## Hf0.5Zr0.5O2 + 9.38 at.% Ba (cation basis), orthorhombic Pbca, antipolar, with 4.69% of O sites empty to balance the dopant charge, stress-free, Zr15Hf14Ba3O61 SQS supercell, one configuration
r²SCAN+rVV10 results
average Bader charge per Ba atom: 1.54 e
average Bader charge per Hf atom: 2.71 e
average Bader charge per Zr atom: 2.67 e
average Bader charge per O atom: -1.35 e

## tetragonal (P42/nmc) HfO2 with Ba on 6.25% of the cation sites and compensating vacancies on 3.12% of the O sites, stress-free, one quasi-random Hf30Ba2O62 cell
r²SCAN+rVV10 results
remark: the tetragonal cell is distorted, and is tetragonal only on average
average Bader charge per Ba atom: 1.55 e
average Bader charge per Hf atom: 2.73 e
average Bader charge per O atom: -1.37 e

## Hf0.5Zr0.5O2 (polar orthorhombic Pca2₁) doped with Ba on 3.12% of the cation sublattice and charge-balanced by vacancies on 1.56% of O sites, (001) film, equibiaxial strain -2%, one SQS realization, cell contents Zr16Hf15BaO63
r²SCAN+rVV10 results
average Bader charge per Ba atom: 1.52 e
average Bader charge per Hf atom: 2.72 e
average Bader charge per Zr atom: 2.68 e
average Bader charge per O atom: -1.35 e

## HfO2 + 3.12 at.% Ba (cation basis), orthorhombic Pbca, antipolar, with 1.56% of O sites empty to balance the dopant charge, film constrained in plane to the (001) net of the polar phase, biaxially strained by +3%, own lowest-energy orientation, alloy modeled by one Hf31BaO63 SQS
r²SCAN+rVV10 results
average Bader charge per Ba atom: 1.55 e
average Bader charge per Hf atom: 2.73 e
average Bader charge per O atom: -1.37 e